the Al-terminated Al3Ti(110) surface with one Al atom at 4.0 Å depth replaced by Sc was studied in rev-vdW-DF2, where its height of Sc relative to the top atomic plane of the clean surface equals -3.94 Å, its off-site displacement of Sc equals 0.03 Å, its Sc–Ti NN distance equals 2.81 Å, its Sc–Al NN distance equals 2.89 Å, its q_Bader(Sc) equals 1.01 e and its greatest distance moved by a host atom equals 0.23 Å.